Computed values

LAK predicts that F3OW (space group Cmcm) (under biaxial strain of +1.6% in the (100) plane) has a density of states within about 0.2 eV of the Fermi level of 0.717 states/eV per atom. r2SCAN predicts that GeMoO2 (space group C2/m) (under biaxial strain of -1% in the (010) plane) (remark: doubtful) has a density of states within about 0.2 eV of the Fermi level of 0.327 states/eV per atom and an energy relative to the unstrained cell of 1.776 meV/atom. r2SCAN gives Ag5Sn (space group P-62m) ((0001) biaxial strain, ε_∥ = +2%, ε_⊥ = 0) a density of states within about 0.2 eV of the Fermi level of 0.325 states/eV per atom and a mean in-plane stress, positive in tension of 3.777 GPa. r2SCAN+SOC predicts that CuHfSi2 (space group P4/nmm) has a density of states within about 0.2 eV of the Fermi level of 0.373 states/eV per atom.